amorphous oxide with a metal composition of In:Ga:Zn = 3:1:1, In atom (bonded to 4 O; to 5 O without the defect; 3.67 Å from the defect) at interstitial H (charge +1; as a hydroxyl; nearest metals Ga at 2.4 Å, Zn at 2.4 Å, Zn at 2.7 Å, In at 3.0 Å and In at 3.2 Å) by r²SCAN (remark: not checked against measurements; a learned potential made the glass; without the cell's charged background, about 0.2 eV higher per unit of positive charge; with the core hole its sign may differ) => ΔEB(In 1s, initial state) with respect to the pristine-film In average 0.38 eV, initial-state ΔBE(In 1s) vs. the same atom without the defect 0.06 eV
acetic acid adsorbed on bare amorphous HfO2, molecular adsorbate, areal density 0.84 nm⁻² by r2SCAN+rVV10 (remark: one small patch, and a learned potential made the glass; at best metastable, as a reacted form is lower in r2SCAN+rVV10) => adsorbate net charge from Bader analysis -0.01 e, adsorbate-induced shift of the vacuum level -0.47 eV
C [Fd-3m], Fe on C's site, charge -1, spin 1/2, about C3v symmetry, nucleus: C with 3 C at 1.49 to 1.52 Å and 1 Fe at 1.75 Å, 1.75 Å from the atom with the most spin, mean of 3 alike by HSE => A(¹³C) principal value (smallest in magnitude) -15.1 MHz, intermediate-magnitude principal value of the ¹³C hyperfine tensor -17.6 MHz, largest-magnitude principal value of the ¹³C hyperfine tensor -17.7 MHz, core-polarization correction to the ¹³C Fermi-contact hyperfine coupling 2.40 MHz
tetragonal ordered In0.5Al0.5P [#115], Sn_Al by HSE (remark: a lower state may be missing; a charge may not be stable; this method missed its lab check) => (1+/0) donor level above the valence band 2.08 eV, (1+/0) donor level below the conduction band 0.19 eV, (0/1-) acceptor level above the valence band 2.20 eV, (0/1-) acceptor level below the conduction band 0.06 eV
Ca/W co-doped tetragonal HfO2 (P42/nmc) with 6.25% Ca and 6.25% W on the cation sites, fully relaxed Hf28Ca2W2O64 supercell, one special quasi-random structure by r2SCAN+rVV10 (remark: the tetragonal cell is distorted, and is tetragonal only on average) => effective CN of Ca 7.4, average bond length lav of Ca 2.350 Å, effective CN of Hf 6.4, average bond length lav of Hf 2.126 Å, effective CN of W 5.1, average bond length lav of W 1.875 Å
reaction Ru(CH3)(Cp)* → Ru(CH3)* + (Cp)* on Ru(0001) by harmonic transition-state theory on rev-vdW-DF2 (remark: this method missed its lab check on barriers; an adsorbate's ring lies on the surface, and has nearly left its metal; DFT didn't follow the whole path) => log10 kf(200 °C) in s⁻¹ 8.1, log10 kf(300 °C) in s⁻¹ 9.0, log10 kf(400 °C) in s⁻¹ 9.7
a free-standing (-111) film of 6 cation layers cut from monoclinic (P21/c) ZrO2, bare, doped with 2 Gd for Zr and 1 O vacancy per 44 Å² cell, dopants in the second cation layer by LDA on r2SCAN+rVV10 geometries (remark: not checked against measurements; includes a move of the O vacancy to the surface) => solution energy relative to bixbyite Gd2O3 and monoclinic ZrO2 -0.025 eV per Gd, ΔE_vac(doped) − ΔE_vac(undoped) with ΔE_vac taken as dopant-side face minus far face -0.32 eV
wurtzite GaN, Va_Ga–Mg_Ga, total magnetization (μB): 3 for q = -1, 2 for q = -2 by r2SCAN + one-dimensional multiphonon theory with HSE06 coupling (remark: the spin is unsure; the pair isn't bound at some charges; from an extrapolated curve; other routes probably dominate; such values missed their lab check badly, and real capture can be far faster) => direct nonradiative multiphonon electron capture cross section at T = 300 K, initial charge state -1 7.7e-22 cm², hole capture cross section by direct multiphonon emission at 300 K for the defect in charge state -2 6e-18 cm²
missing oxygen atom in the amorphous SnO2 network, mean across sites by HISS (remark: a learned potential made the glass; not checked against measurements; some of its traps are shallow in r2SCAN, and may ionise in a larger cell; at some sites another trap is over 1 eV lower) => (2+/0) transition level below the conduction band -0.48 eV, thermodynamic transition level ε(+2/0) measured downwards from the CBM, after any downhill hop in each charge state -0.57 eV, E_CBM − E(+2/0) with both charge states at the same site -0.12 eV
SiH3CH3* dissociation to SiH2CH3* and H* on the Co/Si-terminated CoSi(100) surface with 13.7 preadsorbed Si atoms per nm², periodic surface cell of 1.17 square nanometres by optB88-vdW//rev-vdW-DF2 (remark: not checked against measurements) => reaction energy with each species adsorbed separately -1.02 eV
adsorbate-free Al(111), Si atom (bonded to 3 H and N) of intact adsorbed SiH3(NMe2), coverage 0.91 × 10¹⁴ cm⁻² by RPBE ΔSCF on r2SCAN+rVV10 geometries (remark: not checked against measurements) => core-level Si 2p3/2 binding-energy shift (relative to Si bonded to 3 H and N in gaseous SiH3(NMe2), after adding the adsorbate-free surface's work function) -0.96 eV
the reaction SiH2I2* → SiH2I* + I* on Si-terminated C54-TiSi2(111) precovered with 1.7 C6H6 per nm², 1.82 nm² cell by rev-vdW-DF2 (remark: this method missed its lab check on clean surfaces' barriers; the saddle has no imaginary mode on a rigid slab; the clean surface was searched harder than the layer; the clean surface's value is doubtful; the clean surface's cell may differ in width) => change in transition-state energy from the clean surface, with both energies relative to the gas -1.05 eV
amorphous phase of GeO2, reaction Ge-O + CH3OH → Ge-OCH3 + H-O of one molecule with one Ge-O bond, pre-reaction complex at a representative 1.76 Å Ge–O bond, attacked Ge coordinated by 4 O, leaving O by 2 Ge at 126° to that bond by r2SCAN+rVV10 (remark: a learned potential made the glass) => QTAIM charge of the attacked Ge center 2.51 e, Bader charge on the leaving O atom -1.24 e, net Bader charge on the reacting molecule's O -1.20 e, Bader charge on the transferred H atom 0.66 e
zinc blende Al0.67Sc0.33N:As with As on 8.33% of anion sites, fully relaxed Al32Sc16N44As4 supercell, one special quasi-random structure by r2SCAN+rVV10 => effective CN of As 4.0, average bond length lav of As 2.383 Å
rock-salt AlN co-doped with 16.7 at.% In and 16.7 at.% Gd (cation basis), fully relaxed Al32In8Gd8N48 supercell, one special quasi-random structure by r²SCAN (remark: the same calculation in r2SCAN+rVV10 missed its lab check) => relative energy with respect to the wurtzite phase 451.1 meV per formula unit
amorphous In-Ga oxide (In:Ga = 1:2), O atom (bonded to 1 In and 2 Ga; 3.69 Å from the defect) at an O vacancy (charge 0; the missing O was bonded to 3 Ga; nearest metals Ga at 1.6 Å, Ga at 1.7 Å, Ga at 2.3 Å, Ga at 2.9 Å and Ga at 3.1 Å) by LAK on r2SCAN geometries (remark: such values missed their lab check; a learned potential made the glass; the sign means little, as η is near 1) => ¹⁷O quadrupolar coupling constant C_Q -4.29 MHz